DFT results

| crystal | case | theory | remark | In 1s XPS binding energy shift (initial-state approximation) referenced to the mean of all In sites in the defect-free film [eV] | initial-state indium 1s core-electron binding energy minus that of the same atom without the defect [eV] |
|---|---|---|---|---|---|
| amorphous In-Ga-Zn oxide (In:Ga:Zn = 10:1:1) | In atom (bonded to 4 O and 1 H; to 5 O without the defect; 2.25 Å from the defect) at an O vacancy holding one H (charge +1; as H on metal; the missing O was bonded to 3 In; nearest metals In at 2.1 Å, In at 2.3 Å, In at 2.4 Å, In at 2.9 Å and Zn at 3.2 Å) | r²SCAN | not checked against measurements; a learned potential made the glass; without the cell's charged background, about 0.2 eV higher per unit of positive charge; with the core hole its sign may differ | 0.42 | 0.28 |
| a-InGaZnO<sub>4</sub> model prepared by cooling at 270 K/ps | In atom (bonded to 5 O; 2.90 Å from the defect) at interstitial H (charge +1; as a hydroxyl; nearest metals Zn at 2.3 Å, In at 2.5 Å, Zn at 2.8 Å, In at 2.9 Å and Zn at 3.1 Å) | r²SCAN | not checked against measurements; a learned potential made the glass; without the cell's charged background, about 0.2 eV higher per unit of positive charge; with the core hole its sign may differ | 0.30 | 0.13 |
| amorphous InGaO_x (In/Ga = 3/1) | In atom (bonded to 6 O; 2.74 Å from the defect) at interstitial H (charge +1; as a hydroxyl; nearest metals Ga at 2.5 Å, In at 2.7 Å, Ga at 2.9 Å, Ga at 3.2 Å and In at 3.2 Å) | r²SCAN | not checked against measurements; a learned potential made the glass; without the cell's charged background, about 0.2 eV higher per unit of positive charge; with the core hole its sign may differ | 0.20 | 0.33 |
| amorphous InGaO_x (In/Ga = 1/1) | In atom (bonded to 6 O; 3.41 Å from the defect) at interstitial H (charge +1; as a hydroxyl; nearest metals Ga at 2.5 Å, Ga at 2.7 Å, In at 2.7 Å, In at 2.7 Å and Ga at 2.8 Å) | r²SCAN | not checked against measurements; a learned potential made the glass; without the cell's charged background, about 0.2 eV higher per unit of positive charge; with the core hole its sign may differ | -0.35 | 0.25 |